Simulation summary

crystal, functional, remark, Γ_edge per path for hops along the step foot at 25 °C [s⁻¹], Γ_edge per path for hops along the step foot at 100 °C [s⁻¹], Γ_edge per path for hops along the step foot at 250 °C [s⁻¹], Γ_edge per path for hops along the step foot at 400 °C [s⁻¹]
isolated Au adatom at the A-type step (square microfacet) of Os(0001), transition-state theory on PBEsol with r2SCAN+rVV10's prefactor, the same calculation in r2SCAN+rVV10 missed its lab check on barriers, 1000, 83000, 1.2e+07, 2e+08
individual Ag adatom at the Zn(0001) B-step with triangular microfacets, transition-state theory on r2SCAN+rVV10, this method missed its lab check on barriers, 1.8e+07, 1.8e+08, 2.6e+09, 1.1e+10